First-principles data

## Lu6(BO3)4(CO3)2(C2O4) [C2/c]
r²SCAN results
enthalpy of formation: -2.79 eV/atom

## TiRhGa [F-43m]
r²SCAN results
crystal density: 7.05 g/cc
energy above the lowest-energy combination of other phases: 256 meV per atom
cohesive energy per atom: 4.88 eV/atom
N(E$_F$): 1.18 per eV per atom

## Mg3In2N [P-3m1]
r²SCAN results
enthalpy of formation: -0.43 eV/atom

## monoclinic cesium scandium hafnium sulfide (Cs$_3$Sc$_3$Hf$_2$S$_{10}$) [Cm]
r2SCAN+rVV10 results
remark: without LO-TO splitting
ω$_{max}$(Γ): 343 cm⁻¹

## 1T-TaTe$_2$ [P$\bar{3}$m1]
r2SCAN+rVV10, for the best-conducting or the mean polarisation results
ħω_p of the lowest plasmon (most conductive polarisation or polarisation average): 18.59 eV

## hexagonal calcium palladium silicide (CaPd$_3$Si$_2$) [P6/mmm]
GGA-PBEsol results
computed band-gap energy: 0.00 eV

## triclinic barium nitride (Ba$_2$N$_3$) [P$\bar{1}$]
a learned potential, which relaxed it where DFT didn't results
volume of the structure optimised with an ML potential alone: 21.50 Å3/atom
ΔE$_f$ (MLIP-only relaxation): -0.469 eV/atom
MLIP E$_{hull}$ (MLIP-relaxed structure): 35 meV per atom

## rhombohedral yttrium bismuth nitride (YBiN$_2$) [R$\bar{3}$m]
r2SCAN+rVV10 results
computed direct gap E$_g$^dir: 0.70 eV

## rhombohedral lithium magnesium iridium germanide (Li$_2$MgIrGe) [R3m]
PBE with spin-orbit coupling results
average spin-splitting energy ΔE at E$_F$ in PBE: 261 meV

## cubic hafnium molybdenum silicide (HfMoSi) [F$\bar{4}$3m]
r²SCAN results
solar absorptance α$_s$ (flat surface): 30 %
localized surface plasmon resonance quality factor −ε$_1$/ε$_2$ at 633 nm: 1.21
reflectivity at 633 nm: 79 %

## monoclinic rubidium mercury tin fluoride (Rb$_2$Hg$_3$Sn$_2$F$_{12}$) [C2/m]
r2SCAN+rVV10 results
cell volume per atom: 17.1 Å3/atom

## hexagonal Na$_2$Ra intermetallic [P6$_3$/mmc]
r²SCAN results
cell volume per atom: 49.8 Å3/atom